{"formula": "Ti-doped m-Hf₀.₅Zr₀.₅O₂ (P21/c), 12.5 cat% Ti", "case": "-2% biaxial strain relative to the polar phase's (001) plane, lowest-energy orientation for this phase, one Hf₁₄Zr₁₄Ti₄O₆₄ SQS cell", "xc": "r²SCAN+rVV10", "mean Bader charge of Ti [e]": 2.35, "mean Bader charge of Hf [e]": 2.71, "mean Bader charge of Zr [e]": 2.67, "mean Bader charge of O [e]": -1.32}